DFT results

DFT (r2SCAN) predicts that Al on Si's site next to Se on Si's site in diamond cubic Si (space group Fd-3m) (in its lowest form at each charge) has a transition level above valence band (+1/0) of 0.58 eV, a pressure coefficient of the transition level's height above the valence band (+1/0) of -5 meV/GPa and a pressure coefficient of the transition level's depth below the conduction band (+1/0) of -13 meV/GPa.

PBEsol ΔSCF on r2SCAN+rVV10 geometries predicts that an F atom (bonded to C; F-C 1.34 Å; one of 6 alike) of intact adsorbed octafluorocyclobutane on pristine AlN(10-10) (coverage 1.08 per nm²) (remark: not checked against measurements; less sure, as electrons probably drifted into a level that the hole pulls down) has a core-level F 1s binding-energy shift (relative to F bonded to C in gaseous C4F8) of -0.60 eV.

DD-RSH-CAM predicts that a Ti interstitial defect in silicon carbodiimide nitride (space group Aea2, orthorhombic) (remark: a lower state may be missing; less sure for a partly filled d or f shell; this method missed its lab check) has a transition level above valence band (+3/+2) of 1.27 eV, a transition level below conduction band (+3/+2) of 6.19 eV, a transition level above valence band (+2/+1) of 3.63 eV, a transition level below conduction band (+2/+1) of 3.83 eV, a transition level above valence band (+1/0) of 4.30 eV and a transition level below conduction band (+1/0) of 3.16 eV.

HSE06-D3(BJ)//r2SCAN+rVV10 gives the ligand transfer F* + AlCl(CH3)2 → Cl* + AlF(CH3)2, which hands Cl to a top Ga atom (originally bonded to 5 F) on GaF<sub>3</sub>(01-12) surface at its five-coordinated site (2.01 nm² cell) (remark: not checked against measurements) an energy of the most strongly bound state found (relative to the separated reactants) of -2.93 eV.